Simulation summary

r2SCAN+rVV10 gives YInSe₃ [R3m] a m_e* of 0.21 m_e.

r2SCAN+U gives NiSiF₆ [R3̄] a m_e* of 10.00 m_e.

r2SCAN+rVV10 predicts that C₆H₁₂Cl₆N₈O₂P₆ [P1̄] has a m_e* of 4.70 m_e.

r2SCAN+rVV10 predicts that C₁₂H₁₂AgN₃O₅ [P1̄] has a m_e* of 7.80 m_e.

r2SCAN+U gives CuGaCrO₄ [P4₁22] a m_e* of 5.50 m_e.

r2SCAN+U+rVV10 gives PbHgMn₂Cl₈ [P2/m] a m_e* of 1.10 m_e.

r²SCAN gives Li8PoO6 [R-3] a m_e* of 1.00 m_e.

r2SCAN+rVV10 predicts that Rb2PrErTe4 [P2/m] has a m_e* of 0.52 m_e.